At the LDA level, LiAgAl2Te2Se2 (C2) (remark: doubtful: it includes the strain energy of another functional's geometry) shows an energy of mixing from LiAgAl2Se4 and LiAgAl2Te4 in the I-42m structure of 5.024 meV/atom.

At the r2SCAN+rVV10 level, MoN2F4 (P-1) shows a magnetic moment of 0.29 μB/atom.

At the SevenNet-0 (machine-learned potential) level, LaCuAl (P-62m) (remark: without LO-TO splitting) shows a highest zone-center phonon of 274 cm-1.

At the r2SCAN+rVV10 level, Al2PN (P4/mmm) shows a density of states within about 0.4 eV of the Fermi level of 0.138 states/eV per atom.

At the r²SCAN level, LuAlSi2 (P-3m1) (remark: doubtful) shows a density of states within about 0.2 eV of the Fermi level of 0.244 states/eV per atom.

According to r2SCAN+D3(BJ), strontium pernitride (I4/mmm) has a density of states within about 0.2 eV of the Fermi level of 0.490 states/eV per atom, a mean Fermi velocity of 5.311 10⁵ m/s, a Drude plasma energy (mean over directions) of 5.144 eV, a Drude plasma energy (in the basal plane) of 4.289 eV, a Drude plasma energy (along c) of 6.527 eV and a resistivity times mean free path, ρλ (mean over directions) of 10.98 10⁻¹⁶ Ω m².

According to HSE06, aluminum orthoarsenate (Cmmm) (remark: doubtful: it includes the strain energy of another functional's geometry) has a formation energy of -2.08 eV/atom. When AlAsO4 (P3121) is measured, the formation enthalpy is -1431.1 kJ/mol (298.15 K).

At the r²SCAN level, ordered Mg0.5Hg0.5Te (Pmn2_1) (at 1 GPa) (remark: without LO-TO splitting) shows a highest zone-center phonon of 272 cm-1.

According to rVV10, O (P42/mnm) (at 3 GPa) has a largest spin moment on one atom of 0.812 μB.

According to HSE06, Ga2B2AsPSb2 (C2) has a theoretical band gap of 0.83 eV.

According to MACE-MPA-0 (machine-learned potential), TaTi5Rh2 (P-4m2) has a shear modulus (Hill average) of 22.26 GPa, a Young's modulus (Hill average) of 63.59 GPa, an elastic constant C11 of 167.2 GPa, an elastic constant C12 of 146.6 GPa, an elastic constant C13 of 128.9 GPa and an elastic constant C33 of 182.5 GPa.

At the r²SCAN level, cesium sodium indium chloride (Fm-3m) (on the lattice of Cs2AgInCl6) shows a mean distance to the nearest neighbour of 2.783 Å and a mean distance from the Na site to its 6 nearest neighbours of 2.736 Å.

At the r²SCAN level, InAlSb2 (P-4m2) shows a theoretical band gap of 0.89 eV.

At the r2SCAN+D3(BJ)-ATM level, K2Li2ZrSe4 (C222) shows a theoretical band gap of 2.64 eV.

At the GFN1-xTB (tight binding) level, In2GaAl3P6 (P31m) shows a volume of 23.1 Å³/atom.

At the r2SCAN+D4 level, LiSr2AuO4 (P4/mmm) shows a formation energy of -2.12 eV/atom.